Simulation summary

compound, space group, method, result
ScFe3Co2, P6/mmm, DFT (r2SCAN), formation energy -0.09 eV atom⁻¹
Ta2PbSe, P4/nmm, DFT (r2SCAN), compression modulus 48 GPa